Calculated properties

Q: What does SevenNet-l3i5 (machine-learned potential) give for trigonal Ba3ZrSn2O9 (No. 164)?
A: The volume is 14.9 Å³ per atom.

Q: What does GGA-PBEsol give for monoclinic Pt2Ti2GeSi3 (No. 6)?
A: The volume is 15.2 Å³ per atom.

Q: What does PBE+D3(BJ) give for orthorhombic NbW2MoS8 (No. 25) ((010) biaxial strain, ε = +2%)?
A: The volume is 18.2 Å³ per atom.

Task: estimate the MACE-MPA-0 (machine-learned potential) result for ScY2AlO6 (R3).
Answer: volume 12.4 Å³ per atom